We ran r2SCAN on Ca2MgSbN [P4/mmm] and found that its computed band gap with spin-orbit coupling is 0.00 eV. When SrTaSbO6 [P-31c] is calculated with r2SCAN, the field gradient Vzz (O) is 6.19 ×10²¹ V/m², the field gradient's asymmetry (O) is 0.29, the quadrupole coupling size (O) is 3.83 MHz and the highest NQR line (O) is 1.13 MHz. We ran r2SCAN+U+rVV10 on K2LiCu2Cl6 (potassium lithium copper chloride) [C2/m] and found that its field gradient Vzz (K) is -0.65 ×10²¹ V/m², its field gradient's asymmetry (K) is 0.30, its quadrupole coupling size (K) is 0.953 MHz, its highest NQR line (K) is 0.484 MHz, its field gradient Vzz (Li) is 0.07 ×10²¹ V/m² and its field gradient's asymmetry (Li) is 0.06. When Ba3AgAs4 [Immm] is calculated with r2SCAN+rVV10, the electrons per atom (filled shells, Ba 5p) is 6.0, the band centre from the Fermi level (filled shells, Ba 5p) is -13.57 eV, the electrons per atom (filled shells, Ag 4d) is 9.8, the band centre from the Fermi level (filled shells, Ag 4d) is -4.79 eV, the electrons per atom (filled shells, As 4s) is 1.8 and the band centre from the Fermi level (filled shells, As 4s) is -10.36 eV. When Zr2Ni3Al5 [Cmc21] is calculated with r2SCAN, the mean Bader charge (Zr) is 1.43 e, the mean Bader charge (Ni) is -3.02 e and the mean Bader charge (Al) is 1.24 e. When Cs2Bi2Ga2O7 (cesium bismuth gallium oxide) [P-3m1] is calculated with HSE06, the computed band gap is 4.64 eV. When Ta2CoAl3 [P63/mmc] is calculated with r2SCAN, the sizes of spin moments (with spin-orbit coupling, Co) is 1.03 μB. We ran r2SCAN on Zr3AlO [Cmcm] and found that its field gradient Vzz (Al) is 2.35 ×10²¹ V/m², its field gradient's asymmetry (Al) is 0.66, its quadrupole coupling size (Al) is 8.33 MHz, its highest NQR line (Al) is 2.33 MHz, its field gradient Vzz (O) is 1.40 ×10²¹ V/m² and its field gradient's asymmetry (O) is 0.83. When intermetallic Sc3CoGa5 [Amm2] is calculated with r2SCAN, the largest spin moment within a sphere is 0.98 μB. When Bi2Se2IBr [P3m1] is calculated with r2SCAN+rVV10, the distance to the next valence band is 0.17 eV. When Sc3MgC (scandium magnesium carbide) [Pm-3m] is calculated with r2SCAN, the formation energy is -0.40 eV/atom. We ran r2SCAN on intermetallic Y3VCo8 [R3m] and found that its electrons per atom (filled shells, Y 4d) is 2.4, its band centre from the Fermi level (filled shells, Y 4d) is -2.41 eV, its electrons per atom (filled shells, V 3d) is 3.9, its band centre from the Fermi level (filled shells, V 3d) is -2.30 eV, its electrons per atom (filled shells, Co 3d) is 7.8 and its band centre from the Fermi level (filled shells, Co 3d) is -2.56 eV.